Computed values

W2Mo, thin (101)-oriented layer, about 12 Å thick ({310} on the underlying cubic axes) / HSE06 / calculated band-gap energy 0.00 eV
Fr2KAlCl6 (space group Fm-3m) / PET-MAD-S 1.6 (machine-learned potential) / formation energy from the elements -2.14 eV/atom
Ta2Ni3Zn (space group P63/mmc) / SevenNet-0 (machine-learned potential) / lowest q = 0 optical phonon frequency ν_opt (minus sign if imaginary) -40.63 1/cm
Y2PtAg (space group P4/mmm) / r²SCAN / a 3.549 angstrom / c 7.127 angstrom